Calculated properties

ωB97M-V//r2SCAN+rVV10 predicts that the etch step (*O)2Si(OH)2 + HF(g) → (*O)SiF(OH)2 + *OH (HF breaking the Si-O back bond) on silanol-terminated alpha-quartz SiO2 (0001) surface, 9.7 OH nm⁻², all geminal (1.44 nm² surface cell) (remark: r2SCAN+rVV10 missed its lab check on barriers) has a barrier height measured from the adsorbed state of 1.59 eV, an ETS − E_separated reactants of 1.13 eV and an energy barrier for the back reaction of 1.07 eV. optB88-vdW//r2SCAN+rVV10 predicts that the reaction C4H9O2* + H* → C4H10O2 at a full inhibitor layer of butanal (bound by butanal + H* → C4H9O*; 3.0 per nm²) on hydroxylated monoclinic ZrO2(-111) facet bearing 4.5 bridging OH groups per square nanometer (1.33 nm² supercell) (remark: r2SCAN+rVV10 missed its lab check on layers' densities and losses; the reference surface relaxed to a lower form) has a ΔE‡ of 0.89 eV, an energy change of reaction, with the products still adsorbed of 0.66 eV, a reaction energy after desorption of the gaseous product of 2.50 eV and a byproduct desorption energy, E_des of 1.85 eV. HSE06-D3(BJ)//r2SCAN+rVV10 gives the reaction Bi (adatom) + P (top layer) → Bi (top layer) + P (adatom) (an adatom's exchange into the top layer) on clean InP(110) (1.47 nm² cell) (remark: not checked against measurements; a lower path may exist) an E_act of 1.46 eV and an activation energy for the back reaction of 0.90 eV. r2SCAN+rVV10 predicts that the reaction IiPr → C9H15N2* + H* (by C-H scission; IiPr = 1,3-diisopropylimidazol-2-ylidene) on clean Ru(0001) (1.01 nm² supercell) (remark: this method missed its lab check on barriers; crowded by its periodic images) has a barrier height measured from the adsorbed state of 0.65 eV and an energy of the transition state with respect to the separated reactants of -2.63 eV. rev-vdW-DF2//r2SCAN+rVV10 predicts that the reaction Mo(cht)(CO)2* + H2 → Mo(cht)(CO)2(H2) (which leaves the surface) on amorphous Al2O3 with 7.2 OH per nm², carrying the product of Mo(cht)(CO)3 → Mo(cht)(CO)2* + CO (1.11 nm² supercell) (remark: not checked against measurements; one patch of a glass that a learned potential made; the slab has a lower form) has a barrier height measured from the adsorbed state of 0.83 eV, an energy of the transition state with respect to the separated reactants of 0.70 eV, a ΔE_rxn (separated reactants → adsorbed products) of 0.33 eV, an overall energy change of reaction from isolated reactants to isolated products of 1.26 eV and a byproduct desorption energy, E_des of 0.93 eV. rev-vdW-DF2//r2SCAN+rVV10 predicts that the etch step (*Ge)2(*GeCl)GeCl → the surface without it + GeCl2(g) (GeCl2 leaving, with its neighbour's Cl) on mono-Cl-terminated Ge(100)-(2×1) (one Cl bonded to each dimer atom) (1.28 nm² surface cell) (remark: r2SCAN+rVV10 missed its lab check on barriers; a lower path may exist; for the first to leave a perfect terrace; the products lie above the transition state; the saddle covers only part of the step) has an E_act of 1.76 eV and an effective barrier including desorption, defined as the largest rise from any state to a later state of 2.65 eV. HSE06-D3(BJ)//r2SCAN+rVV10 predicts that the reaction OH* + Hacac → acac* + H2O (Hacac = acetylacetone (enol)) on amorphous HfO2 with 6.7 OH per nm² (1.19 nm² cell) (remark: r2SCAN+rVV10 missed its lab check on barriers; one patch of a glass that a learned potential made) has a barrier height measured from the adsorbed state of 0.40 eV and an energy of the transition state with respect to the separated reactants of -1.06 eV. PBE0-D3(BJ) on r2SCAN+rVV10 geometries predicts that the reaction Si-O + H2O → Si-OH + H-O of one molecule with one Si-O bond in Si4O5N2 in the amorphous state (for the bond with the lowest-lying transition state identified) (remark: barely checked against measurements; a learned potential made the glass; probably about 0.2 eV too low, to judge by coupled cluster on molecules) has a barrier to reaction from the molecule's energetically most favourable state beside the bond of 0.27 eV.